Calculated properties

dissociative attachment process e + Si(GeH3)F3 → F + Si(GeH3)F2⁻ in the gas phase
functional: ωB97M-V//ωB97X-D3(BJ)
remark: not checked against measurements
thermodynamic threshold energy at 0 K: 4.59 eV

cluster of 3 Ir atoms on Cu(100), putative global minimum, unreacted with the surface
functional: RPBE
remark: the same calculation in r2SCAN+rVV10 missed its lab check; rests on an intact structure that is metastable against reacting with the surface
energy per atom to break the cluster up completely into isolated adatoms on the surface: 0.76 eV
detachment energy of one atom to an isolated adatom: 1.39 eV
E_form per atom (vs. bulk metal): 1.47 eV
per-atom atomisation energy of the adsorbed cluster into gas-phase atoms, leaving the clean slab: 5.06 eV

B-transfer step from adsorbed BBB to the Mo(110) surface, BBB* → B2* + B*
functional: RPBE//rev-vdW-DF2
remark: a much lower path may exist
energy barrier for the surface reaction from the adsorbed initial state: 1.25 eV

otherwise H-covered diamond(001)-2×1, reaction H(g) + CH3* → CH2* + H2(g) (abstraction by a radical) at a surface C atom, adjacent C-H group, surface supercell of 1.01 nm²
functional: transition-state theory on rev-vdW-DF2//r2SCAN+rVV10
remark: r2SCAN+rVV10 missed its lab check on barriers
log rate (base 10, s⁻¹ per free site) with the gas at 1 Torr as the initial state, at 700 °C: 5.2
log rate (base 10, s⁻¹ per free site) with the gas at 1 Torr as the initial state, at 900 °C: 5.2
log rate (base 10, s⁻¹ per free site) with the gas at 1 Torr as the initial state, at 1100 °C: 5.2

2-atom antimony cluster on the (111) surface of silicon, each top Si atom capped by one H, putative global minimum, unreacted with the surface
functional: rev-vdW-DF2
remark: the same calculation in r2SCAN+rVV10 missed its lab check; rests on an intact structure that is metastable against reacting with the surface; a cluster changed between flat and heaped in this method
energy per atom to break the cluster up completely into isolated adatoms on the surface: 1.59 eV
detachment energy of one atom to an isolated adatom: 3.18 eV
per-atom atomisation energy of the adsorbed cluster into gas-phase atoms, leaving the clean slab: 1.78 eV

amorphous Ga-Zn oxide (Ga:Zn = 5:1), O atom (neighbours Ga at 1.87 Å (which has 4 O), Ga at 1.94 Å (4 O), Zn at 2.06 Å (4 O), Ga at 2.26 Å (5 O); 2.4 Å from the defect) at an O vacancy (charge +1; the missing O was bonded to 3 Ga; nearest metals Ga at 1.9 Å, Ga at 2.1 Å, Ga at 2.4 Å, Ga at 2.4 Å and Ga at 3.2 Å)
functional: HSE06 on r2SCAN geometries
remark: a learned potential made the glass; this form is never the stable one in HSE06
s-channel spin population in the atom's projector augmented-wave sphere: 0.006 electrons
atomic p spin population (PAW sphere): 0.073 electrons

(30-34) symmetric tilt grain boundary about the [1-210] axis in hcp Re
functional: PBEsol+SOC + Landauer transport
remark: the same calculation in r2SCAN missed its lab check; may depend on the cell's size
area-normalized resistance: 1.31 fΩ m²
mean electron reflection probability: 56.3 %
Landauer conductance divided by cross-sectional area: 0.4294 ×10¹⁵ S/m²

isolated Ru adatom on Co(0001) under 3% biaxial compressive strain
functional: r2SCAN+rVV10
remark: this method missed its lab check on metal adatoms
adsorption energy relative to the free atom (negative = bound): -4.854 eV

wurtzite Al0.67Sc0.33N with B on 16.7% of the cation sites, (0001) film at 0% biaxial strain, one quasi-random Al24Sc16B8N48 cell
functional: LDA
remark: not checked against measurements
a lattice parameter: 3.199 Å
unit-cell parameter c: 4.764 Å

TaCl5 adsorbed on bare monoclinic ZrO2(-111), coverage 0.75 per nm², intact
functional: r2SCAN+rVV10
E_def,surf: 1.56 eV
deformation energy of the adsorbate: 1.61 eV
interaction energy (E_int) of the distorted fragments, adsorbate and surface: -6.60 eV
Ec^nl contribution to E_ads: -0.66 eV
ΔZPE of adsorption: 0.02 eV
maximum harmonic frequency of the adsorbate: 376 cm⁻¹

clean TiN (100) facet, reaction Ru(EtCp)2 → C14H17Ru* + H* (by C-H scission, on the surface's metal atoms; Ru(EtCp)2 = bis(ethylcyclopentadienyl)ruthenium) at a full inhibitor layer of butyltrihydroxysilane (bound by Si(nBu)(OH)3 → SiC4H11O3* + ½ H2; 5.6 per nm²), A = 1.78 nm², P = 10 Pa
functional: transition-state theory on optB88-vdW//r2SCAN+rVV10
remark: not checked against measurements; a surface atom is drawn up, over an unknown barrier; from a constrained structure, not a true saddle; its electronic state is in doubt; the final products' energy is unknown; with estimated vibrations
log10 of the net turnover frequency in s⁻¹ at 150 °C, neglecting competing reactions: -98.0
log10 of the net turnover frequency in s⁻¹ at 250 °C, neglecting competing reactions: -79.5
log10 of the net turnover frequency in s⁻¹ at 350 °C, neglecting competing reactions: -66.8

an O vacancy holding two H in amorphous In-Ga-Zn oxide (In:Ga:Zn = 4:1:1), mean over sites
functional: HSE06 (relaxed in HSE06)
remark: a learned potential made the glass; not checked against measurements; in r2SCAN it would probably ionise first at some sites; a larger cell would probably lower r2SCAN's barrier at most sites
minimum single-hop activation energy for 2 M–H → H2 (q = 0): 1.38 eV

reaction CH2C(CH)CH2* + O* → CH2C(C)CH2* + OH* on the Ru(0001) surface
functional: harmonic transition-state theory on r2SCAN+rVV10//rev-vdW-DF2
remark: the same calculation in rev-vdW-DF2 missed its lab check on barriers
log10 of the forward rate coefficient in s⁻¹ per surface site at 200 °C, for unit coverages of the reactants: -2.5
log10 of the forward rate coefficient in s⁻¹ per surface site at 300 °C, for unit coverages of the reactants: 0.2
log10 of the forward rate coefficient in s⁻¹ per surface site at 400 °C, for unit coverages of the reactants: 2.2
base-10 logarithm of the per-site reverse rate constant in s⁻¹ at 300 °C and unit coverages: 3.7

clean W(110), reaction Hf(NMe2)4 → C8H23HfN4* + H* (by C-H scission; Hf(NMe2)4 = tetrakis(dimethylamido)hafnium) at a full inhibitor layer of (dimethylamino)trimethylsilane (bound by SiMe3(NMe2) → SiC5H14N* + ½ H2; 2.0 per nm²), lateral cell area: 1.48 nm²
functional: optB88-vdW//r2SCAN+rVV10
remark: not checked against measurements; the inhibitors move aside, over an unknown barrier
reaction energy from the separated reactants to the adsorbed products: -0.38 eV

SiMe3F adsorbed on Si0.5Ge0.5(100)-(2×1), with one H on each dimer atom, associative (non-dissociative) adsorption at 0.82 nm⁻²
functional: HSE06-D3//r2SCAN+rVV10
remark: not checked against measurements; one random arrangement of the alloy
adsorption energy E_ads (negative = exothermic): -0.45 eV

alpha-alumina, Hf dopant on an Al site, +1 charge state, 1 × 10²⁰ defects per cm³, excluding scattering by free carriers, isotropic average
functional: HSE06 (partly with r2SCAN force constants) + T-matrix and Boltzmann transport
remark: the same calculation in r2SCAN missed its lab check on dopants that give free carriers; the defect's scattering is probably a little low; may not be converged in the phonon mesh
phonon thermal conductivity at 300 K with mean free paths limited to 20 nm by boundary scattering: 10.6 W m-1 K-1
phonon thermal conductivity at 300 K with mean free paths limited to 100 nm by boundary scattering: 15.7 W m-1 K-1
phonon thermal conductivity at 300 K with mean free paths limited to 1000 nm by boundary scattering: 21.3 W m-1 K-1

monoclinic hafnium oxide in #14, Ag interstitial defect, total magnetic moment 0 μB for q = +1 and 1 μB for q = 0
functional: HSE06
remark: one charge is never the lowest (negative U); such values missed their lab check
energy released on relaxing charge state +1 from the equilibrium geometry of charge state 0 to its own: 1.08 eV
Huang–Rhys factor S for relaxation in charge state +1 from the geometry of charge state 0: 29
effective vibrational energy ħΩ of the charge +1 state along the +1/0 configuration coordinate: 31 meV
effective vibrational energy ħΩ of the charge 0 state along the +1/0 configuration coordinate: 29 meV

intact O2 molecule in the interstitial space of amorphous In–Ga–Zn oxide (In/Ga/Zn = 2/1/1), EF at the CBM, relative to O2 gas
functional: HSE06 (relaxed in HSE06)
remark: a learned potential made the glass; not checked against measurements, and a related check on crystals missed; without dispersion
formation energy SD over void-adjacent sites (net charge 0): 0.56 eV
formation energy SD over void-adjacent sites (net charge -1): 0.31 eV
formation energy SD over void-adjacent sites (net charge -2): 0.31 eV

amorphous In-Ga-Zn-O (In:Ga:Zn = 3:2:1), In atom (neighbours O at 2.08, 2.13, 2.21, 2.21 and 2.27 Å; nearest metal Zn at 3.30 Å; 5.21 Å from the defect) at an O vacancy holding two H (charge +1; as H2; the missing O was bonded to 2 In, 1 Ga and 1 Zn; nearest metals Ga at 2.0 Å, Zn at 2.6 Å, In at 2.8 Å, In at 3.1 Å and In at 3.6 Å)
functional: HSE06 on r2SCAN geometries
remark: a learned potential made the glass; it may ionize in a larger cell; this form is never the stable one in HSE06
s-channel spin population in the atom's projector augmented-wave sphere: 0.014 electrons
atomic p spin population (PAW sphere): 0.006 electrons
d spin density integrated over the atom's PAW sphere: 0.001 electrons

gas-phase ligand exchange WH2Cp2 + Al(CH3)3 → WH2(CH3)Cp + Al(CH3)2Cp
functional: transition-state theory with Eckart tunneling on ωB97M-V//ωB97X-D3(BJ)
remark: not checked against measurements; part of the path wasn't followed, so the barrier may be higher
log10 of the ratio of reaction rate to collision rate at 100 °C in the high-pressure limit: -28.9
log10 of the ratio of reaction rate to collision rate at 200 °C in the high-pressure limit: -23.3
log10 of the ratio of reaction rate to collision rate at 300 °C in the high-pressure limit: -20.4
log10 of the ratio of reaction rate to collision rate at 400 °C in the high-pressure limit: -18.3

zinc blende GaN with Ca on 4.17% of the cation sites and Ta on 2.08% of the cation sites, stress-free, one quasi-random Ga45Ca2TaN48 cell
functional: LDA
remark: not checked against measurements
energy relative to the wurtzite phase: 27.2 meV per formula unit

the gas-phase dissociative ionization e⁻ + ZrF4(PMe3) → ZrF3(PMe3) + F⁺ + 2 e⁻
functional: B2GP-PLYP-D3(BJ)//ωB97X-D3(BJ)
remark: not checked against measurements
thermodynamic threshold energy at 0 K: 24.07 eV

cation-codoped polar orthorhombic ZrO2 containing Y (12.5% of cation sites) and Mo (6.25% of cation sites), no applied stress, random alloy modelled by one Zr26Y4Mo2O64 SQS, single-domain, axis convention: 1 the longest axis, 3 parallel to P on the fluorite-referenced branch
functional: LDA
remark: not checked against measurements; uncertain, as one strain is very soft
piezoelectric tensor component d33: -4.2 pm/V
piezoelectric tensor component d31: -2.0 pm/V
piezoelectric tensor component d32: -3.1 pm/V
piezoelectric tensor component d15: -2.8 pm/V
piezoelectric tensor component d24: 10.4 pm/V

amorphous RuO2 film on Ru(0001) bearing 3.8 OH/nm² (model of the native oxide on Ru), reaction O-[C4H12NSi]* + MoCl5 → O-MoCl4* + [C4H12NSi]Cl at a full inhibitor layer of bis(dimethylamino)dimethylsilane (bound by SiMe2(NMe2)2 + H* → SiC4H12N* + C2H7N; 1.9 per nm²), A = 1.57 nm², P = 10 Pa
functional: transition-state theory on r2SCAN+rVV10
remark: not checked against measurements; a structure isn't fully relaxed; an upper limit; from a constrained structure, not a true saddle; its electronic state is in doubt; one patch of a glass that a learned potential made; the adsorbed precursor is ionized, so this holds only at about one per cell; the final products' energy is unknown; the true top may be higher; with estimated vibrations
log10 of the net turnover frequency in s⁻¹ at 250 °C, neglecting competing reactions: -16.8
log10 of the net turnover frequency in s⁻¹ at 400 °C, neglecting competing reactions: -13.5
log10 of the net turnover frequency in s⁻¹ at 550 °C, neglecting competing reactions: -11.4